Computed values

FeAl6(001) [Cmcm] with a NdTe(100) [Fm-3m] overlayer by r²SCAN+rVV10 → work of separation 1.24 J/m², shortest distance across 2.84 Å, contact potential -1.41 eV
Ga2O3(100) [C2/m] with a GaSb(100) [F-43m] overlayer by r²SCAN+rVV10 → work of separation 0.610 J/m², shortest distance across 2.01 Å, interface dipole 0.210 eV